First-principles data

Within DFT-HSE06, near-interfacial aluminum vacancy in the Al₂O₃/Al₀.₂₅Ga₀.₇₅N(0001) system (interface 1: Ga-polar Al₀.₂₅Ga₀.₇₅N(0001) against Al₂O₃, site 3.4 Å into Al₀.₂₅Ga₀.₇₅N with 4 N neighbours) (remark: one site in one model) is found to have a total spin magnetisation in charge state -3 of 0.00 μB and a minimum N–N distance across the vacancy (q = -3) of 3.50 Å. Within DFT-HSE06, interstitial H near the interface of amorphous HfO2 on amorphous SiO2 (1.8 Å into the amorphous HfO2 from interface 1, bonded to 1 O at charge +1, bonded to 2 Hf at charge -1) (remark: one site in one model) is found to have a total spin magnetisation in charge state -1 of 0.00 μB, a shortest bond length of the H atom, to Hf, charge state -1 of 1.832 Å and a net atomic charge on the H atom from IAO population analysis, charge state -1 of -0.19 e. C interstitial near the 4H-SiC(11-20)/nitrided SiO₂ interface (7.3 Å into 4H-SiC from interface 2, bonded to 1 C + 2 Si at charge +2 and to 1 C + 3 Si at charge -2) was studied in DFT-HSE06 (remark: one site in one model), where its total spin magnetisation in charge state -2 equals 0.00 μB, its length of the shortest bond formed by the C atom, with C, in the -2 charge state equals 1.467 Å and its net atomic charge on the C atom from IAO population analysis, charge state -2 equals -0.98 e. Within DFT-HSE06, near-interface N_O plus H in an a-Al₂O₃/a-InGaZnO₄ stack (depth in a-InGaZnO₄ = 6.5 Å, relative to interface 1) (remark: one site in one model; the passivant doesn't stay bonded at the defect) is found to have a total spin magnetisation in charge state +3 of 1 μB and a peak single-atom spin from Hirshfeld population analysis, on N, in the +3 charge state of 0.60 μB. an N dangling bond (backed by two Si) with O in place of the N near the interface of nitrided SiO2 on Si(110) (at a depth of 0.2 Å in the Si from interface 2) was studied in DFT-HSE06 (remark: one site in one model), where its total spin magnetisation in charge state 0 equals 0.00 μB, its shortest bond length of the O atom, to Si, charge state 0 equals 1.606 Å and its net atomic charge on the O atom from IAO population analysis, charge state 0 equals -0.90 e. a V_O–H complex near the Al₂O₃/GaN(0001) interface (1.1 Å into amorphous Al₂O₃ from interface 1 (Ga face, (0001), of GaN)) was studied in DFT-HSE06 (remark: one site in one model), where its total spin magnetisation in charge state +1 equals 0.00 μB, its shortest bond length of the H atom, to Ga, charge state +1 equals 1.617 Å and its net atomic charge on the H atom from IAO population analysis, charge state +1 equals -0.17 e. V_W near the a-HfO₂/1L-WS₂ interface (depth 3.1 Å in the WS₂ monolayer from interface 2, 6 S neighbours) was studied in HSE06+D3(BJ) (remark: one site in one model), where its total spin magnetisation in charge state +3 equals 1 μB, its minimum S–S distance across the vacancy (q = +3) equals 2.91 Å and its peak single-atom spin from Hirshfeld population analysis, on S, in the +3 charge state equals 0.48 μB. Within DFT-HSE06, an Al vacancy near the interface of SiO2 on the polar faces of Al0.25Ga0.75N (3.9 Å into the Al0.25Ga0.75N from interface 2, the N face, (000-1), of Al0.25Ga0.75N against SiO2, at a site bonded to 4 N) (remark: one site in one model; a broken-symmetry spin state) is found to have a total spin magnetisation in charge state +1 of 0.00 μB, a minimum N–N distance across the vacancy (q = +1) of 3.61 Å and a peak single-atom spin from Hirshfeld population analysis, on N, in the +1 charge state of -0.77 μB. Within DFT-HSE06, N_O point defect close to the interface of amorphous HfO₂ on amorphous InGaZn₄O₇ (0.2 Å from interface 2 in a-InGaZn₄O₇, coordinated by 2 Hf and 1 Zn) (remark: one site in one model) is found to have a total spin magnetisation in charge state -1 of 0.00 μB, a shortest bond length of the N atom, to Zn, charge state -1 of 1.956 Å and a net atomic charge on the N atom from IAO population analysis, charge state -1 of -1.18 e.